## α-quartz silica (P3₂21), C_Si–Zr_Si pair, charge +1, spin 1/2, about C1 symmetry, nucleus: C with 3 O at 1.25 to 1.30 Å, part of the defect, 2.61 Å from the atom with the most spin
r2SCAN on HSE06 geometries results
net spin on the atom (in its Voronoi cell): 0.001 electrons

## tetragonal SrTiO3 (I4/mcm), Re on Ti's site, charge 0, spin 3/2, about C4h symmetry, nucleus: Re with 6 O at 1.99 Å, part of the defect and with the most spin
HSE06 hybrid DFT results
remark: some of the distortion may be the host's own
net spin on the atom (in its Voronoi cell): 1.957 electrons
net s spin on the atom (in its PAW sphere): 0.019 electrons
net p spin on the atom (in its PAW sphere): 0.018 electrons
net d spin on the atom (in its PAW sphere): 2.035 electrons

## zinc-blende indium phosphide, C_P–C_P pair, charge +1, spin 1/2, about Cs symmetry, nucleus: In with 1 C at 2.35 Å, 2 P at 2.61 Å and 1 In at 3.08 Å, 3.75 Å from the atom with the most spin
DD-PBE0 on HSE06 geometries results
remark: this charge is never the stable one
net spin on the atom (in its Voronoi cell): 0.085 electrons

## 4H-silicon carbide (P6₃mc), Pd_Si, 4H polytype, charge -2, spin 1, on the hexagonal site of Si, about C3v symmetry, nucleus: Pd with 4 C at 2.09 to 2.14 Å, part of the defect and with the most spin
r2SCAN on HSE06 geometries results
remark: the ground state is unsure
net spin on the atom (in its Voronoi cell): 0.720 electrons

## diamond-cubic germanium (Fd3̄m), Hᵢ, at the measured lattice, charge 0, spin 1/2, about D3d symmetry, nucleus: Ge with 1 H at 1.68 Å and 3 Ge at 2.41 to 2.42 Å, with the most spin, mean of 2 alike
r2SCAN on HSE06 geometries results
remark: this charge is never the stable one; probably depends on the cell's size
net spin on the atom (in its Voronoi cell): 0.123 electrons

## β-silicon nitride (P6₃/m), Ir_Si, charge -2, spin 1/2, about C1 symmetry, nucleus: Si with 4 N at 1.64 to 1.76 Å, 3.12 Å from the atom with the most spin
r2SCAN on HSE06 geometries results
remark: the ground state is unsure
net spin on the atom (in its Voronoi cell): 0.010 electrons

## A-lanthanum oxide, Ge_La–V_La pair, charge -1, spin 1/2, about C1 symmetry, nucleus: La with 7 O at 2.34 to 2.71 Å, 2.71 Å from the atom with the most spin
r2SCAN on HSE06 geometries results
remark: this charge is never the stable one
net spin on the atom (in its Voronoi cell): -0.006 electrons

## baddeleyite (zirconia), C_O–C_O pair, charge +1, spin 1/2, on the O site with 3 Zr at a mean 2.09 Å and the O site with 3 Zr at a mean 2.09 Å, about C1 symmetry, nucleus: Zr with 6 O at 2.04 to 2.29 Å and 1 C at 2.36 Å, 3.27 Å from the atom with the most spin
PBEsol on HSE06 geometries results
net spin on the atom (in its Voronoi cell): 0.060 electrons

## baddeleyite-type hafnium oxide, Zr_Hf–Nᵢ pair, charge +2, spin 1/2, about C1 symmetry, nucleus: Hf with 7 O at 2.03 to 2.43 Å, 3.28 Å from the atom with the most spin
PBEsol on HSE06 geometries results
net spin on the atom (in its Voronoi cell): 0.010 electrons

## w-aluminum nitride, Cd_Al, charge +1, spin 1, about C1 symmetry, nucleus: Cd with 4 N at 2.08 to 2.23 Å, part of the defect, 2.2 Å from the atom with the most spin
DD-PBE0 on HSE06 geometries results
net spin on the atom (in its Voronoi cell): 0.102 electrons

## zinc-blende SiGe (F-43m), Hg on Si's site, an ordered alloy, charge -1, spin 1/2, about Cs symmetry, nucleus: Ge with 4 Si at 2.40 to 2.41 Å, 3.82 Å from the atom with the most spin, mean of 2 alike
DD-PBE0 on HSE06 geometries results
remark: sensitive to the k-mesh
net spin on the atom (in its Voronoi cell): 0.031 electrons

## C (Fd-3m), Be on C's site next to Si on C's site, charge -1, spin 1/2, about C3v symmetry, nucleus: C with 3 C at 1.51 to 1.53 Å and 1 Be at 1.61 Å, 2.51 Å from the atom with the most spin, mean of 3 alike
r2SCAN on HSE06 geometries results
net spin on the atom (in its Voronoi cell): 0.062 electrons

## HfZrO₄ (HZO) (Pc), N_O–Sc_Hf pair, polar orthorhombic phase, Hf and Zr in alternate (001) planes, charge +3, spin 1/2, on the O site with 2 Hf and 1 Zr at a mean 2.11 Å, about C1 symmetry, nucleus: Hf with 6 O at 2.05 to 2.23 Å and 1 N at 2.30 Å, 2.3 Å from the atom with the most spin
r2SCAN on HSE06 geometries results
net spin on the atom (in its Voronoi cell): 0.002 electrons

## InGaZnO₄ (IGZO) (P2/m), Ga_Zn–Li_Zn pair, Ga and Zn ordered in rows, charge +1, spin 1/2, about C1 symmetry, nucleus: Ga with 5 O at 1.87 to 2.12 Å, 1.92 Å from the atom with the most spin
PBEsol on HSE06 geometries results
net spin on the atom (in its Voronoi cell): -0.007 electrons

## rutile TiO2 (P42/mnm), W on Ti's site, charge 0, spin 1, about Cs symmetry, nucleus: Ti with 6 O at 1.93 to 2.00 Å, 3.56 Å from the atom with the most spin
HSE06 hybrid DFT results
net spin on the atom (in its Voronoi cell): 0.043 electrons
net s spin on the atom (in its PAW sphere): 0.004 electrons
net p spin on the atom (in its PAW sphere): 0.002 electrons
net d spin on the atom (in its PAW sphere): 0.040 electrons

## ZrSiO4 (I41/amd), F on O's site, charge 0, spin 1/2, about Cs symmetry, nucleus: Zr with 7 O at 2.06 to 2.28 Å and 1 F at 2.28 Å, 3.91 Å from the atom with the most spin
HSE06 hybrid DFT results
remark: this charge is never the stable one
net spin on the atom (in its Voronoi cell): 0.027 electrons
net s spin on the atom (in its PAW sphere): 0.003 electrons
net d spin on the atom (in its PAW sphere): 0.023 electrons

## α-Al2O3 (R-3c), C on Al's site next to a vacancy of Al, charge +1, spin 3/2, about C1 symmetry, nucleus: C with 3 O at 1.28 to 1.29 Å, part of the defect, 6.88 Å from the atom with the most spin
r2SCAN on HSE06 geometries results
remark: a state with opposed spins is lower; the ground state is unsure
net spin on the atom (in its Voronoi cell): -0.001 electrons

## zinc-blende gallium arsenide, O_As–Sn_Ga pair, charge +1, spin 1/2, about C3v symmetry, nucleus: As with 4 Ga at 2.44 to 2.46 Å, 4.81 Å from the atom with the most spin, mean of 3 alike
PBEsol on HSE06 geometries results
remark: this charge is never the stable one
net spin on the atom (in its Voronoi cell): 0.003 electrons

## rutile tin dioxide (P4₂/mnm), Ni_Sn, charge +1, spin 1/2, about C2v symmetry, nucleus: Ni with 6 O at 1.85 to 1.93 Å, part of the defect, 1.93 Å from the atom with the most spin
PBEsol on HSE06 geometries results
net spin on the atom (in its Voronoi cell): 0.005 electrons

## diamond cubic Si (Fd-3m), Ga on Si's site next to interstitial Cr, charge 0, spin 5/2, about C3v symmetry, nucleus: Ga with 4 Si at 2.33 to 2.47 Å and 1 Cr at 2.51 Å, part of the defect, 2.51 Å from the atom with the most spin
r2SCAN on HSE06 geometries results
net spin on the atom (in its Voronoi cell): 0.068 electrons

## HfSiO4 (I41/amd), La on Hf's site next to P on Si's site, charge +1, spin 1/2, about C2v symmetry, nucleus: La with 8 O at 2.29 to 2.49 Å, part of the defect, 2.43 Å from the atom with the most spin
DD-PBE0 on HSE06 geometries results
net spin on the atom (in its Voronoi cell): 0.028 electrons

## wurtzite GaN (P63mc), Mn on Ga's site next to Sc on Ga's site, charge +1, spin 3/2, about Cs symmetry, nucleus: Ga with 4 N at 1.93 to 1.98 Å, 3.25 Å from the atom with the most spin, mean of 2 alike
PBEsol on HSE06 geometries results
net spin on the atom (in its Voronoi cell): 0.008 electrons

## cubic yttrium oxide, Al_Y–Oᵢ pair, charge +1, spin 1/2, on the Y site with 6 O at a mean 2.28 Å, about C1 symmetry, nucleus: Y with 6 O at 2.22 to 2.36 Å, 2.32 Å from the atom with the most spin
HSE06 hybrid DFT results
remark: this charge is never the stable one
net spin on the atom (in its Voronoi cell): -0.007 electrons
net s spin on the atom (in its PAW sphere): -0.001 electrons
net p spin on the atom (in its PAW sphere): -0.004 electrons
net d spin on the atom (in its PAW sphere): -0.008 electrons

## sinoite (disilicon dinitride oxide), vanadium substituting for Si, charge -2, spin 3/2, about C1 symmetry, nucleus: Si with 1 O at 1.63 Å and 3 N at 1.63 to 1.75 Å, 3.06 Å from the atom with the most spin
r2SCAN on HSE06 geometries results
net spin on the atom (in its Voronoi cell): 0.017 electrons